Relaxed structures from a DFT study of Cu on Al's site at the Al core of the 30° Shockley partial in AlP (F-43m)

They can include metastable forms and reference structures, such as a clean host or a free molecule. Learned potentials proposed many of the starting structures, and made any amorphous part.

The defect in the dipole's cell (Al287CuP288), relaxed in r2SCAN:
576
Lattice="20.7067 -18.9869 0.9243 19.6401 18.9869 -0.847 0 0 15.4947" pbc="T T T"
P 12.065 9.08 -0.362
Al 27.745 9.867 -0.307
P 16.601 5.922 -0.197
P 23.325 5.913 -0.164
Al 18.843 6.705 -0.165
Al 25.555 6.7 -0.22
P 18.815 9.075 -0.184
P 25.52 9.07 -0.229
Al 14.318 9.866 -0.248
Al 21.053 9.86 -0.179
P 14.342 12.24 -0.23
Al 16.59 13.031 -0.158
Al 23.285 13.017 -0.178
P 21.165 2.754 -0.081
Al 23.396 3.542 -0.103
Al 16.67 3.556 -0.129
P 21.053 12.231 -0.15
P 16.652 15.403 -0.076
P 23.306 15.389 -0.108
Al 18.902 16.206 -0.053
Al 14.696 0.402 0.041
Al 21.293 0.385 0.042
P 12.533 -0.445 0.126
Al 28.116 0.417 0.06
Al 25.969 -2.755 0.239
Al 12.557 -2.82 0.27
P 28.297 -6.707 0.375
Al 10.36 -6.08 0.444
P 10.397 -3.754 0.449
P 30.567 -3.469 0.381
Al 30.539 -5.858 0.465
P 8.102 -6.763 0.567
Al 5.881 -2.795 0.676
Al 32.853 -2.708 0.751
P 5.93 -0.412 0.81
Al 3.772 0.427 0.913
P 39.802 -0.406 1.015
P 33.027 -0.387 1.054
Al 37.577 0.391 1.07
P 4.087 2.782 1.152
Al 6.362 3.551 1.22
P 6.419 5.922 1.323
Al 33.303 3.639 1.386
P 33.369 6.001 1.44
Al 8.68 6.684 1.5
P 9.253 -0.594 1.609
Cu 31.136 0.649 1.633
P 11.03 2.713 1.607
P 31.136 2.871 1.601
P 13.216 5.916 1.65
Al 28.892 6.757 1.598
P 28.872 9.118 1.615
Al 10.941 9.896 1.554
Al 13.271 3.546 1.723
P 26.677 5.932 1.712
Al 15.465 6.705 1.728
P 15.448 9.077 1.701
Al 24.404 9.855 1.716
P 24.397 12.225 1.742
P 17.799 2.759 1.83
P 24.513 2.754 1.839
Al 20.036 3.546 1.843
Al 26.731 3.558 1.764
P 19.967 5.915 1.78
Al 22.203 6.7 1.77
P 22.171 9.071 1.755
Al 17.693 9.864 1.751
P 17.707 12.237 1.779
Al 19.947 13.027 1.797
P 20 15.4 1.875
Al 22.236 16.204 1.856
P 15.725 -0.399 2.031
P 22.438 -0.406 1.982
P 29.208 -0.366 2.048
Al 11.359 0.384 1.98
Al 17.948 0.394 1.987
Al 24.668 0.384 1.957
P 18.096 -16.218 2.108
Al 20.326 -15.418 2.076
P 20.335 -3.557 2.107
Al 15.854 -2.768 2.133
Al 22.571 -2.773 2.114
P 20.394 -13.044 2.158
Al 22.633 -12.255 2.169
Al 15.95 -12.224 2.211
P 15.95 -9.857 2.242
P 22.657 -9.881 2.199
Al 18.181 -9.078 2.199
Al 24.902 -9.095 2.244
P 18.157 -6.709 2.186
P 24.897 -6.722 2.22
Al 20.392 -5.926 2.172
P 13.636 -3.571 2.229
P 27.116 -3.557 2.205
Al 13.677 -5.943 2.265
Al 27.142 -5.925 2.288
Al 9.225 -2.899 2.3
Al 29.355 -2.696 2.255
P 29.408 -9.914 2.383
Al 11.47 -9.108 2.371
P 11.456 -6.745 2.405
P 31.664 -6.703 2.429
Al 6.982 -5.981 2.514
Al 33.922 -5.937 2.621
P 6.998 -3.615 2.563
Al 7.242 0.395 2.619
P 33.971 -3.566 2.693
Al 36.233 -2.773 2.785
P 2.745 -0.407 2.861
Al 0.532 0.402 2.911
Al 34.185 0.412 2.947
P 36.413 -0.401 2.978
P 7.544 2.716 3.141
P 34.403 2.778 3.28
Al 32.241 6.746 3.392
Al 9.826 3.46 3.48
Al 30.007 3.667 3.467
P 9.82 5.854 3.464
P 29.997 6.02 3.533
P 12.066 9.077 3.513
Al 12.065 6.69 3.565
Al 25.554 6.713 3.65
P 25.526 9.083 3.644
Al 14.316 9.869 3.626
Al 27.752 9.884 3.562
P 14.335 12.246 3.645
P 14.408 2.753 3.699
P 27.83 2.778 3.709
Al 16.659 3.543 3.749
P 16.596 5.913 3.678
P 23.326 5.918 3.707
Al 18.84 6.7 3.71
P 18.817 9.073 3.69
Al 21.056 9.861 3.695
P 21.066 12.236 3.723
Al 16.585 13.032 3.715
Al 23.301 13.028 3.695
Al 27.943 0.4 3.833
P 21.164 2.755 3.789
Al 23.39 3.547 3.765
P 16.638 15.406 3.794
P 23.357 15.406 3.764
Al 18.886 16.204 3.82
P 19.091 -0.404 3.917
P 25.74 -0.412 3.938
Al 14.541 0.393 3.934
Al 21.309 0.388 3.904
P 21.433 -16.211 4.009
Al 23.679 -15.415 4.021
Al 19.208 -2.772 4.036
P 12.28 -0.41 4.046
Al 16.982 -15.417 4.055
P 17.044 -13.04 4.135
P 23.751 -13.044 4.109
Al 19.275 -12.25 4.102
P 19.292 -9.876 4.134
Al 21.53 -9.09 4.133
P 21.514 -6.719 4.117
Al 17.035 -5.933 4.125
Al 23.757 -5.936 4.143
P 16.982 -3.563 4.065
P 23.703 -3.566 4.074
Al 12.493 -2.776 4.149
Al 25.946 -2.775 4.103
Al 26 -12.259 4.175
P 26.033 -9.883 4.194
Al 14.828 -9.091 4.19
P 14.808 -6.724 4.186
P 28.293 -6.71 4.25
P 12.602 -9.884 4.277
Al 28.284 -9.095 4.297
Al 10.307 -5.919 4.325
Al 30.541 -5.884 4.34
P 10.258 -3.511 4.338
P 30.557 -3.491 4.25
P 8.095 -6.736 4.44
Al 5.957 -2.793 4.545
Al 32.831 -2.771 4.619
P 6.226 -0.416 4.636
Al 3.958 0.394 4.759
P 33.082 -0.395 4.927
P 39.73 -0.406 4.89
Al 37.511 0.402 4.936
P 4.12 2.763 5.017
Al 6.383 3.54 5.077
Al 31.045 0.637 5.202
Al 33.349 3.617 5.241
P 6.429 5.915 5.185
P 33.351 5.977 5.317
P 31.102 2.923 5.427
Al 8.685 6.684 5.367
Al 10.943 9.894 5.429
P 10.987 2.683 5.508
P 13.205 5.898 5.528
Al 28.877 6.767 5.476
P 28.867 9.124 5.488
Al 13.248 3.521 5.608
Al 26.708 3.568 5.63
P 26.665 5.938 5.586
Al 15.457 6.696 5.601
Al 22.204 6.698 5.644
P 15.445 9.07 5.571
P 22.171 9.068 5.629
Al 17.692 9.861 5.623
Al 24.403 9.851 5.591
P 17.709 12.235 5.647
P 24.392 12.22 5.622
P 17.805 2.758 5.701
P 24.496 2.758 5.713
Al 20.04 3.544 5.717
P 19.969 5.913 5.653
Al 19.949 13.027 5.665
P 20.004 15.401 5.736
Al 22.241 16.208 5.713
P 15.742 -0.406 5.842
P 29.086 -0.397 5.829
Al 17.96 0.392 5.83
Al 24.612 0.389 5.846
P 22.4 -0.412 5.867
P 18.077 -16.213 5.983
Al 20.313 -15.416 5.952
P 20.387 -13.043 6.032
Al 22.626 -12.249 6.044
Al 20.385 -5.933 6.049
P 20.325 -3.563 5.988
Al 15.855 -2.774 5.99
Al 22.56 -2.778 5.992
Al 15.94 -12.238 6.085
P 15.941 -9.869 6.122
P 22.655 -9.877 6.073
Al 18.173 -9.087 6.076
Al 24.901 -9.093 6.121
P 18.15 -6.716 6.066
P 24.897 -6.719 6.095
Al 13.68 -5.95 6.122
P 13.637 -3.58 6.06
P 27.109 -3.55 6.08
Al 29.362 -2.756 6.134
Al 11.239 0.374 6.066
Al 11.469 -9.114 6.212
P 11.457 -6.753 6.209
Al 27.144 -5.927 6.165
P 29.41 -9.915 6.255
P 31.666 -6.705 6.307
Al 6.978 -5.992 6.401
Al 9.197 -2.894 6.402
Al 33.92 -5.928 6.497
P 6.977 -3.63 6.477
P 33.958 -3.545 6.58
Al 36.231 -2.776 6.663
P 2.765 -0.399 6.66
Al 0.544 0.403 6.731
Al 7.12 0.417 6.708
P 36.379 -0.4 6.862
Al 34.159 0.427 6.96
P 7.506 2.752 7.038
P 9.208 -0.585 7.081
P 34.379 2.79 7.177
P 9.812 5.868 7.34
Al 32.233 6.755 7.275
Al 9.803 3.48 7.368
Al 29.985 3.642 7.408
P 29.996 6 7.391
Al 12.062 6.693 7.44
P 12.067 9.079 7.388
Al 27.743 9.868 7.441
Al 25.549 6.703 7.534
P 25.519 9.071 7.522
Al 14.318 9.869 7.496
P 14.342 12.247 7.511
P 14.434 2.756 7.57
P 27.808 2.784 7.572
Al 16.672 3.554 7.62
P 16.602 5.92 7.551
P 23.321 5.913 7.585
Al 18.845 6.703 7.584
P 18.816 9.073 7.563
Al 21.054 9.858 7.57
P 21.054 12.23 7.597
Al 16.593 13.031 7.585
Al 23.286 13.016 7.569
P 23.308 15.388 7.639
Al 27.94 0.425 7.732
P 21.161 2.752 7.67
Al 23.389 3.543 7.651
P 16.654 15.405 7.661
Al 18.904 16.207 7.687
P 19.055 -0.402 7.801
P 25.741 -0.406 7.786
Al 14.699 0.401 7.789
Al 21.283 0.384 7.793
P 21.437 -16.213 7.871
Al 16.975 -15.417 7.935
Al 23.686 -15.417 7.88
P 16.963 -3.558 7.941
P 23.703 -3.565 7.946
Al 19.193 -2.771 7.912
P 12.535 -0.446 7.875
P 17.037 -13.042 8.011
P 23.753 -13.045 7.974
Al 19.271 -12.252 7.977
Al 26.006 -12.269 8.042
P 19.291 -9.879 8.008
Al 21.529 -9.092 8.008
P 21.515 -6.721 7.991
Al 17.023 -5.93 8.001
Al 23.756 -5.936 8.018
Al 12.558 -2.821 8.018
Al 25.943 -2.77 7.986
P 26.034 -9.89 8.066
Al 14.816 -9.087 8.066
P 14.791 -6.717 8.062
P 28.293 -6.712 8.125
P 30.558 -3.486 8.133
P 12.582 -9.863 8.151
Al 28.285 -9.099 8.171
Al 10.36 -6.081 8.192
Al 30.54 -5.882 8.216
P 10.397 -3.754 8.197
P 8.101 -6.762 8.315
Al 5.882 -2.796 8.423
Al 32.83 -2.721 8.524
P 5.932 -0.412 8.555
P 39.787 -0.402 8.744
Al 3.774 0.427 8.656
Al 37.56 0.397 8.793
P 32.979 -0.356 8.867
P 4.088 2.782 8.898
Al 6.363 3.551 8.967
Al 33.308 3.618 9.149
P 6.42 5.923 9.07
P 33.35 5.979 9.192
Al 8.681 6.684 9.248
P 31.081 2.918 9.317
Al 10.943 9.895 9.304
P 9.253 -0.594 9.357
P 11.031 2.713 9.355
P 13.216 5.916 9.398
Al 28.885 6.756 9.352
P 15.449 9.078 9.443
P 28.871 9.116 9.361
Al 13.272 3.545 9.471
Al 26.732 3.554 9.539
P 19.968 5.914 9.53
P 26.674 5.927 9.464
Al 15.465 6.705 9.473
Al 22.204 6.699 9.523
P 22.171 9.07 9.505
Al 17.694 9.865 9.497
Al 24.404 9.855 9.467
P 17.707 12.238 9.524
P 24.396 12.225 9.492
Al 19.947 13.028 9.542
P 17.801 2.758 9.58
P 24.513 2.755 9.594
Al 20.039 3.544 9.597
P 19.999 15.402 9.618
Al 22.236 16.205 9.6
P 22.423 -0.409 9.737
P 29.001 -0.423 9.652
Al 11.359 0.384 9.728
Al 17.952 0.394 9.741
Al 24.645 0.386 9.727
Al 20.319 -15.418 9.82
P 15.727 -0.399 9.781
P 18.083 -16.217 9.851
P 20.388 -13.046 9.904
Al 22.63 -12.257 9.916
P 22.654 -9.884 9.947
Al 18.174 -9.086 9.948
P 18.152 -6.716 9.934
Al 20.387 -5.931 9.92
P 20.329 -3.561 9.856
Al 15.855 -2.769 9.882
Al 22.564 -2.776 9.867
Al 31.06 0.646 9.938
Al 15.938 -12.237 9.962
P 15.941 -9.868 9.99
Al 24.899 -9.099 9.992
P 24.891 -6.726 9.968
Al 13.677 -5.945 10.013
Al 27.137 -5.934 10.04
P 13.636 -3.572 9.977
P 27.094 -3.564 9.955
Al 9.224 -2.899 10.048
Al 29.334 -2.743 10.002
P 29.409 -9.914 10.132
Al 11.47 -9.111 10.12
P 11.456 -6.748 10.152
P 31.668 -6.702 10.181
Al 6.982 -5.981 10.262
P 6.997 -3.615 10.312
Al 33.928 -5.936 10.365
P 33.982 -3.563 10.439
Al 7.24 0.395 10.367
Al 36.25 -2.78 10.532
P 2.745 -0.406 10.6
Al 0.532 0.404 10.644
P 36.462 -0.412 10.715
Al 34.243 0.372 10.799
P 7.544 2.716 10.889
P 34.39 2.76 11.043
Al 9.825 3.46 11.227
P 9.819 5.854 11.212
Al 32.242 6.745 11.156
Al 30.04 3.675 11.308
P 29.997 6.027 11.279
Al 12.064 6.69 11.313
P 12.066 9.077 11.262
Al 27.753 9.881 11.312
P 14.408 2.753 11.447
P 16.595 5.914 11.425
Al 25.56 6.707 11.408
P 18.816 9.074 11.437
P 25.527 9.079 11.394
Al 14.318 9.866 11.37
Al 21.055 9.863 11.443
P 14.339 12.24 11.386
Al 23.299 13.03 11.443
P 21.172 2.755 11.543
P 27.862 2.756 11.46
Al 16.659 3.544 11.497
Al 23.401 3.544 11.528
P 23.331 5.915 11.459
Al 18.839 6.702 11.458
P 21.064 12.238 11.471
Al 16.587 13.029 11.462
P 16.645 15.401 11.543
P 23.354 15.408 11.511
Al 27.981 0.371 11.641
Al 18.89 16.204 11.566
P 21.43 -16.21 11.75
P 19.099 -0.403 11.673
P 25.756 -0.408 11.687
Al 14.542 0.393 11.683
Al 21.321 0.388 11.67
Al 16.972 -15.422 11.806
Al 23.677 -15.414 11.766
Al 19.272 -12.252 11.849
P 16.984 -3.563 11.814
P 23.704 -3.565 11.823
Al 19.209 -2.771 11.787
P 12.281 -0.41 11.794
P 17.04 -13.044 11.883
P 23.752 -13.042 11.855
Al 26.001 -12.257 11.922
P 19.29 -9.878 11.881
P 26.035 -9.88 11.941
Al 14.829 -9.092 11.94
Al 21.529 -9.091 11.881
P 14.809 -6.724 11.933
P 21.514 -6.719 11.865
Al 17.036 -5.932 11.874
Al 23.757 -5.935 11.893
Al 12.493 -2.776 11.897
Al 25.946 -2.77 11.867
P 12.604 -9.884 12.025
Al 28.287 -9.089 12.045
P 28.3 -6.702 11.998
P 30.575 -3.462 11.993
Al 10.307 -5.919 12.073
Al 30.546 -5.862 12.086
P 10.258 -3.511 12.085
P 8.095 -6.738 12.187
Al 5.955 -2.792 12.292
Al 32.874 -2.75 12.387
P 6.221 -0.415 12.383
Al 3.953 0.394 12.505
Al 31.144 0.644 12.548
P 39.759 -0.408 12.631
Al 37.549 0.401 12.686
P 33.222 -0.428 12.77
P 4.117 2.764 12.763
Al 6.381 3.54 12.823
P 6.428 5.916 12.932
Al 33.345 3.617 13.022
P 33.364 5.982 13.071
Al 8.684 6.685 13.114
P 31.137 2.906 13.223
Al 28.887 6.763 13.235
P 28.87 9.123 13.236
Al 10.941 9.9 13.175
P 10.986 2.683 13.255
P 13.204 5.898 13.275
P 26.678 5.922 13.336
Al 15.456 6.697 13.348
P 15.444 9.071 13.318
Al 24.403 9.852 13.338
P 17.805 2.76 13.449
Al 13.247 3.521 13.355
Al 26.75 3.545 13.397
P 19.969 5.915 13.401
Al 22.205 6.699 13.392
P 22.17 9.069 13.376
Al 17.69 9.862 13.371
P 17.707 12.235 13.397
P 24.391 12.221 13.369
Al 19.947 13.029 13.414
P 24.524 2.754 13.468
Al 20.041 3.546 13.465
P 20.002 15.403 13.486
Al 22.238 16.21 13.462
P 15.743 -0.405 13.59
P 22.439 -0.405 13.627
P 29.213 -0.345 13.576
Al 17.961 0.394 13.58
Al 24.67 0.385 13.625
P 18.081 -16.211 13.727
Al 20.314 -15.413 13.696
P 20.333 -3.558 13.737
Al 15.855 -2.773 13.737
Al 22.57 -2.772 13.745
P 20.39 -13.04 13.778
Al 15.947 -12.232 13.838
Al 22.629 -12.246 13.79
P 22.659 -9.873 13.82
Al 18.178 -9.082 13.825
P 18.155 -6.711 13.814
P 24.904 -6.712 13.841
Al 20.39 -5.928 13.797
P 13.638 -3.579 13.808
P 27.131 -3.536 13.825
Al 11.237 0.373 13.812
P 15.947 -9.863 13.87
Al 24.904 -9.087 13.868
Al 13.681 -5.949 13.869
Al 27.152 -5.911 13.912
Al 29.382 -2.694 13.877
P 29.41 -9.914 14.002
Al 11.47 -9.112 13.96
P 11.458 -6.75 13.956
P 31.664 -6.698 14.053
Al 6.978 -5.992 14.148
Al 9.196 -2.894 14.149
Al 33.927 -5.943 14.244
P 6.975 -3.63 14.224
P 33.981 -3.58 14.327
Al 36.24 -2.775 14.414
P 2.768 -0.398 14.411
Al 0.546 0.403 14.486
Al 7.116 0.417 14.456
P 36.47 -0.409 14.617
Al 34.254 0.401 14.743
P 9.206 -0.584 14.827
P 7.504 2.752 14.785
P 34.41 2.784 14.934
Al 32.239 6.765 15.023
Al 9.801 3.48 15.115
P 9.811 5.868 15.087
P 30.01 6 15.144
Al 30.054 3.632 15.205
Al 12.061 6.695 15.186
P 14.432 2.757 15.316
P 27.86 2.776 15.338
P 19.062 -0.399 15.547
P 21.437 -16.211 15.618
Al 23.685 -15.416 15.627
P 25.856 -0.388 15.556
Al 16.983 -15.414 15.688
P 23.754 -13.044 15.72
Al 19.28 -12.247 15.725
P 21.524 -6.713 15.738
Al 17.026 -5.925 15.748
P 16.966 -3.554 15.689
P 23.723 -3.554 15.694
Al 19.196 -2.767 15.659
P 17.051 -13.037 15.759
Al 26.006 -12.267 15.789
P 19.299 -9.873 15.755
P 26.036 -9.888 15.813
Al 14.821 -9.081 15.813
Al 21.535 -9.085 15.755
P 14.794 -6.711 15.809
Al 23.766 -5.925 15.765
P 12.587 -9.853 15.898
Al 28.286 -9.093 15.917
